BaScAuS3 in Cmcm, (110) surface, 7.6 Å film; HISS (remark: doubtful: it includes the strain energy of another functional's geometry); surface energy σ 0.40 J/m2
trigonal RuPdPtO₆ in #149; LDA (remark: doubtful: it includes the strain energy of another functional's geometry); alloy formation enthalpy from the P3̄1m parent compounds RuPd₂O₆ and RuPt₂O₆ -3.603 meV atom⁻¹